Simulation summary

With r²SCAN, we obtain for a neutral Sr vacancy (8-fold site) in Sr8In2P (space group P-1) (33-atom cell, from the pure elements) a formation enthalpy of 1.24 eV.